crystal, space group, case, functional, remark, result
(0001) face of alpha-quartz SiO2 bearing 9.7 fluorine atoms per square nanometer, -, "etch step (*O)SiF3 + HCl(g) → *OH + SiClF3(g) (HCl breaking the last Si-O back bond; once the site has reacted with 1 HF), 1.44 nm² cell", rev-vdW-DF2//r2SCAN+rVV10, r2SCAN+rVV10 missed its lab check on barriers; a higher saddle may lie on the way, "activation barrier (from the adsorbed state) 1.54 eV; transition-state energy (relative to the separated reactants) 1.36 eV; reverse barrier (from the adsorbed products) 1.42 eV; overall barrier (largest rise from any state to a later one, desorption included) 1.54 eV"
As substituting for Si at the coincidence interface of C54 TiSi2(001) with Ti-terminated TiN(111), -, "one solute atom per 1.38 nm², matched at 7:19 surface cells, rotated by 4.2°, TiN strained by -3.1% and -3.6%, with a the shortest axis and c the longest", DFT-r2SCAN, "this method missed its lab check; an idealized interface, with no sites tried inside the TiN; may not be fully relaxed; the host has moments that may be an artifact; the interface was relaxed in a higher electronic state; the conductor would break within itself first", Rice-Wang change in the work of separation per solute atom (negative if embrittling) (solute on the TiSi2 fracture surface) -0.44 eV; change in the work of separation per area (solute on the TiSi2 fracture surface) -0.05 J/m²
the gas-phase ion-pair formation e⁻ + Ru(OMe)3 → Ru(OMe)2⁻ + OCH3⁺ (rearranged) + e⁻, -, -, PBE0-D3(BJ)//ωB97X-D3(BJ), not checked against measurements, thermochemical threshold energy at 0 K 8.70 eV
(2×2)-O_hcp/Ru(0001) at θ_O = 0.25, -, "C atom (bonded to 3 H and N; one of 2 alike) of intact adsorbed HNMe2, coverage 0.99 per nm²", r2SCAN on r2SCAN+rVV10 geometries, -, "Bader charge of C (ground state) 0.28 e; Bader charge of C (with the core hole, counting its charge) -0.81 e; adsorbate's gain of Bader electrons with the core hole (which overstates the charge transfer) 0.31"
Al3Lu, Pm-3m, Cl on Al's site, LAK + defect scattering theory, not checked against measurements, residual resistivity in the dilute limit 24.5 μΩ cm per at.%
Co6/Cu(100), -, "lowest form found, unreacted with the surface", r2SCAN+rVV10, this method missed its lab check, binding energy per atom against isolated adatoms (positive if bound) 0.52 eV; energy to detach one atom as an isolated adatom 0.81 eV; binding energy per atom against free atoms (positive if bound) 3.93 eV; energy to split into adsorbed clusters of 4 and 2 atoms 0.91 eV; energy to split into adsorbed clusters of 3 and 3 atoms 1.15 eV
polar o-ZrO2 co-doped on the cation sublattice with Al (12.5%) and Nb (12.5%), -, "stress-free, one quasi-random Zr24Al4Nb4O64 cell", r2SCAN+rVV10, -, mean Bader charge of Al 2.60 e; mean Bader charge of Zr 2.69 e; mean Bader charge of Nb 2.87 e; mean Bader charge of O -1.35 e
amorphous SiOCN network in which 11% of the atoms are hydrogen (simulation cell Si40O40N18C10H14), -, "one CH4 molecule, at one cell's bottleneck, in a ring of 11 Si, 2 C, 2 N and 7 O atoms, centred 2.29 Å from the nearest atom of the undisturbed glass, closest contact H to H 1.88 Å", PBE0-D3(BJ) on r2SCAN+rVV10 geometries, not checked against measurements; the glass is a bond-switching model, "barrier to permeation (highest point of the easiest path through the glass, relative to the free gas) 0.29 eV; barrier to diffusion (highest point of the easiest path through the glass, relative to the lowest site) 0.66 eV"